First-principles data

Compound	Space group	Functional	Result
tetragonal MgZrBi	No. 129	optB86b-vdW	density of electronic states g(E) within roughly 0.4 eV on either side of the Fermi level 0.439 states/eV per atom
hexagonal RbY₂AgS₄	No. 187	DD-r2SCANH	computed Eg^dir 4.127 eV